Simulation summary

Formula & Symmetry & Case & Theory & Computed bandgap [eV] & experimental value \\
\hline
rock-salt BaO & Fm-3m & +0.5% biaxial strain in the (110) plane & DD-r2SCANH & 4.18 & unstrained BaO (Fm-3m): band gap 4.2 eV (single crystal) \\